Calculated properties

With PET-OMAD-S (machine-learned potential), we obtain for BaCd2P2 (space group P-3m1) a volume of 24.8 Å³/atom.
Calculations on Mg₄GeSiO₈ (space group P3m1) with WC yield a hole mass (harmonic mean over directions) of 3.443 m_e.
Calculations on CuGaSSe (space group Pmm2) with HSE03 yield a computed band gap of 1.09 eV. As measured, CuGaSSe (I-42d) has an optical gap of 1.92 eV (temperature not clearly stated, probably 77 K, absorption).
Calculations on tetragonal lead titanate (space group P4mm) with B3LYP yield a computed band gap of 3.25 eV.
Calculations on ZrTiGeSi₃ (space group C2) (+1% biaxial strain in the (001) plane) with LDA yield a lattice constant a of 4.989 Å, a lattice constant b of 8.523 Å, a lattice constant c of 5.011 Å, a density of 5.316 g/cm³, a mean distance to the nearest neighbour of 2.593 Å and a shortest distance from Si to its first shell of neighbours of 2.574 Å.
Calculations on hcp Mg (space group P63/mmc) (-1.6% biaxial strain in the (11-20) plane) with PET-OMAD-S (machine-learned potential) (remark: without LO-TO splitting) yield a top optical phonon of 268 cm-1. As measured, unstrained Mg (hcp, P63/mmc) has a highest zone-centre phonon of 7.23 THz (290 K, Γ3+ mode, from force-constant fit to measured phonon data).
With GGA-PBE, we obtain for rock salt scandium nitride (+3% biaxial strain in the (001) plane) a lowest optical phonon at the zone centre (negative if imaginary) of 183.9 cm⁻¹.
With GGA-PBE, we obtain for HfNbIr₂O₈ (space group C2/m) a computed band gap of 0.00 eV.
With r²SCAN, we obtain for LiMgGa₂ (space group P2/m) an energy of formation of -0.24 eV/atom.
Calculations on Ga7P2As5 (space group R3m) with LDA yield an energy of formation of -0.35 eV/atom.
Calculations on SiO2 (space group Fd-3m) with WC (remark: doubtful) yield a hole mass (harmonic mean over directions) of 1.554 m_e.
With LDA, we obtain for PtTe₂ (platinum ditelluride) (space group P3̄m1) (+2% biaxial strain in the (10-10) plane) a density of states within about 0.2 eV of the Fermi level of 0.425 states/eV per atom, an energy relative to the unstrained cell of 7.101 meV/atom and a mean in-plane stress, positive in tension of 2.343 GPa.